Calculated properties

We ran DFT (PBEsol) on cubic BaPd$_8$P (space group Fm-3m) and found that its formation energy per atom is -0.24 eV atom⁻¹.